formula  symmetry  case  functional  remark  substitution energy [eV]
Zr2Nb3Fe  R-3m  Mo substituting for Fe, 1 in 4  AM05  doubtful: it includes the strain energy of another functional's geometry  0.20